First-principles data

Formula & Case & Method & Remark & Result \\
\hline
[Hf(HPO$_4$)(OH)$_4$(H$_2$O)]²⁻ + H$_3$PO$_4$ ⇌ [Hf(HPO$_4$)(H$_2$PO$_4$)(OH)$_3$(H$_2$O)]²⁻ + H$_2$O in water & ligand, in any protonation state: phosphate & ωB97M-V/SMD//B3LYP-D4 with 12 explicit outer waters & not checked against measurements, and ωB97M-V/SMD's mean absolute error on binding constants is 2.5 log units & log K value for the reaction at 25 °C 6.4; ΔG°_rxn(25 °C) -36.7 kJ mol⁻¹ \\
the aqueous equilibrium [MoO3(HPO4)]²⁻ + H3PO4 + H2O ⇌ [MoO2(HPO4)(H2PO4)(OH)(H2O)]²⁻ & ligand, in any protonation state: phosphate & r²SCAN-D4/SMD//B3LYP-D4 with 12 explicit outer waters & not checked against measurements, and ωB97M-V/SMD's mean absolute error on binding constants is 2.5 log units & log K value for the reaction at 25 °C -1.9 \\
[Ge(C$_2$H$_3$O$_2$)(OH)$_4$]⁻ + C$_2$H$_4$O$_2$ = [Ge(C$_2$H$_3$O$_2$)$_2$(OH)$_3$]⁻ + H$_2$O (aqueous) & ligand, in any protonation state: acetate & ωB97M-V/C-PCM//B3LYP-D4 with no outer waters & not checked against measurements, and ωB97M-V/SMD's mean absolute error on binding constants is 9.3 log units & log K value for the reaction at 25 °C -0.5 \\
formation of [Zr(C$_6$H$_{10}$NO$_4$)(OH)(H$_2$O)$_2$] from [Zr(OH)$_4$(H$_2$O)$_2$] and C$_6$H$_{13}$NO$_4$ in aqueous solution with release of 3 H$_2$O & ligand, in any protonation state: bicinate & ωB97M-V/SMD//B3LYP-D4 with no outer waters & not checked against measurements, and ωB97M-V/SMD's mean absolute error on binding constants is 9.3 log units & log K value for the reaction at 25 °C 8.6; ΔG°_rxn(25 °C) -49.2 kJ mol⁻¹ \\
the aqueous equilibrium [WO(OH)3(H2O)2] + C6H6O2 ⇌ [WO(C6H4O2)(OH)(H2O)2] + 2 H2O & ligand, in any protonation state: catecholate & ωB97M-V/SMD//B3LYP-D4 with no outer waters & not checked against measurements, and ωB97M-V/SMD's mean absolute error on binding constants is 9.3 log units & log K value for the reaction at 25 °C 5.4; ΔG°_rxn(25 °C) -30.9 kJ mol⁻¹ \\
solution-phase reaction [TaO(OH)$_4$(H$_2$O)]⁻ + C$_6$H$_5$NO$_2$ ⇌ [TaO(C$_6$H$_4$NO$_2$)(OH)$_3$]⁻ + 2 H$_2$O in water & ligand, in any protonation state: picolinate & r²SCAN-D4/SMD//B3LYP-D4 with 12 explicit outer waters & not checked against measurements, and ωB97M-V/SMD's mean absolute error on binding constants is 2.5 log units & log K value for the reaction at 25 °C 4.9 \\
[MoO$_2$(C$_6$H$_4$O$_2$)(OH)(H$_2$O)]⁻ + C$_6$H$_6$O$_2$ = [MoO$_2$(C$_6$H$_4$O$_2$)(C$_6$H$_5$O$_2$)(H$_2$O)]⁻ + H$_2$O (aqueous) & ligand, in any protonation state: catecholate & ωB97M-V/SMD//B3LYP-D4 with 12 explicit outer waters & not checked against measurements, and ωB97M-V/SMD's mean absolute error on binding constants is 2.5 log units & log K value for the reaction at 25 °C 2.0; ΔG°_rxn(25 °C) -11.2 kJ mol⁻¹ \\
aqueous equilibrium [HfF3(OH)(H2O)2] + HF + H2O ⇌ [HfF4(H2O)4] & - & r²SCAN-D4/SMD//B3LYP-D4 with 12 explicit outer waters & not checked against measurements, and ωB97M-V/SMD's mean absolute error on binding constants is 2.5 log units & log K value for the reaction at 25 °C 3.7 \\
formation of [Ta(C$_6$H$_6$NO$_6$)(OH)$_2$(H$_2$O)] from [TaO(OH)$_3$(H$_2$O)$_2$] and C$_6$H$_9$NO$_6$ in aqueous solution with release of 3 H$_2$O & ligand, in any protonation state: nitrilotriacetate & ωB97M-V/C-PCM//B3LYP-D4 with no outer waters & not checked against measurements, and ωB97M-V/SMD's mean absolute error on binding constants is 9.3 log units & log K value for the reaction at 25 °C 20.7 \\
complexation reaction [NbO(H$_2$PO$_4$)(OH)$_2$(H$_2$O)$_2$] + H$_3$PO$_4$ ⇌ [NbO(H$_2$PO$_4$)$_2$(OH)(H$_2$O)$_2$] + H$_2$O in aqueous medium & ligand, in any protonation state: phosphate & r²SCAN-D4/SMD//B3LYP-D4 with no outer waters & not checked against measurements, and ωB97M-V/SMD's mean absolute error on binding constants is 9.3 log units & log K value for the reaction at 25 °C 6.4 \\
solution-phase reaction [Sb(OH)$_4$]⁻ + C$_6$H$_8$O$_7$ ⇌ [Sb(C$_6$H$_4$O$_7$)(H$_2$O)$_2$]⁻ + 2 H$_2$O in water & ligand, in any protonation state: citrate & LC-ωPBE-D3(BJ)/SMD//B3LYP-D4 with no outer waters & not checked against measurements, and ωB97M-V/SMD's mean absolute error on binding constants is 9.3 log units & log K value for the reaction at 25 °C 15.8 \\
complexation reaction [TeF$_2$(OH)$_2$] + HF ⇌ [TeF$_3$(OH)] + H$_2$O in aqueous medium & - & ωB97M-V/SMD//B3LYP-D4 with no outer waters & not checked against measurements, and ωB97M-V/SMD's mean absolute error on binding constants is 9.3 log units & log K value for the reaction at 25 °C 1.1; ΔG°_rxn(25 °C) -6.1 kJ mol⁻¹ \\